We ran r2SCAN meta-GGA on the (010) surface of PbCdAsP (#9) (4.3 Å film) and found that its surface energy σ is 0.46 J/m2.